transition-state theory on ωB97M-V//r2SCAN+rVV10 run on model SiOCH: methylated a-SiO2, 2.8 Si-CH3 nm⁻², 1.4 OH nm⁻², reaction [C4H12NSi]* + Ru(tmm)(CO)3 → [C4H12NSi]Ru(tmm)(CO)2* + CO (Ru(tmm)(CO)3 = tricarbonyl(trimethylenemethane)ruthenium) at a full inhibitor layer of bis(dimethylamino)dimethylsilane (bound by SiMe2(NMe2)2 + H* → SiC4H12N* + C2H7N; 0.7 per nm²), 1.45 nm² supercell, gas pressure 10 Pa (remark: not checked against measurements; one patch of a glass that a learned potential made; the slab may have a lower form; with estimated vibrations) finished: Arrhenius activation energy of the gaseous product's desorption step, 250 °C = 0.16 eV, decadic logarithm of the rate constant for release of the gaseous product from the surface in s⁻¹ at 250 °C = 12.4
transition-state theory on optB88-vdW//r2SCAN+rVV10 run on a-HfO2 with a surface OH coverage of 6.7 per nm², reaction OH* + toluidine → C7H8N* + H2O (toluidine = p-toluidine), 1.19 nm² supercell, gas pressure 10 Pa (remark: not checked against measurements; one patch of a glass that a learned potential made; with estimated vibrations) finished: Arrhenius activation energy of the gaseous product's desorption step, 250 °C = 0.89 eV, decadic logarithm of the rate constant for release of the gaseous product from the surface in s⁻¹ at 250 °C = 8.0